DFT results

1. hexagonal RbScTe$_{2}$ (No. 194): DFT (r2SCAN) (remark: without LO-TO splitting) highest zone-center phonon 248 cm-1
2. trigonal W$_{2}$RhCuAl$_{8}$ (No. 149): DFT (PBEsol) (remark: without LO-TO splitting) highest zone-center phonon 381 cm-1